Simulation summary

Crystal, Space group, System, experimental value, Theory, Result
TaTi3C4, Cmmm, "Sc at the Ti position (Sc_Ti) (site 1 of 2), 1 in 12", -, PBEsol, lattice parameter along the a axis 6.152 angstrom; lattice parameter b 8.700 angstrom; c 3.080 angstrom; mean distance between the dopant and its 6 nearest neighbours 2.211 angstrom; change in cell volume per atom 1.231 %
Pb5SnTe6, P-3m1, "Bi at the Pb position (Bi_Pb) (site 1 of 3), 1 in 15", -, r²SCAN, lattice parameter along the a axis 4.597 angstrom; c 22.58 angstrom; mean distance between the dopant and its 6 nearest neighbours 3.201 angstrom; change in cell volume per atom -0.164 %
BaPt2, Fd-3m, -, a = 7.904 Å (MgCu2 type), r²SCAN, lattice parameter along the a axis 7.989 angstrom
AgHg2AlS4, I-42m, "Zn at the Ag position (Zn_Ag), 1 in 5", -, r²SCAN, lattice parameter along the a axis 5.782 angstrom; c 11.27 angstrom; mean distance between the dopant and its 4 nearest neighbours 2.387 angstrom; change in cell volume per atom 0.043 %